First-principles data

Bi1 Ca1 Mg1 [I4/mmm] by r²SCAN+rVV10 → states at the Fermi level per eV per atom of its element (Ca 3d) 0.21, states at the Fermi level per eV per atom of its element (Bi 6s) 0.009, states at the Fermi level per eV per atom of its element (Bi 6p) 0.15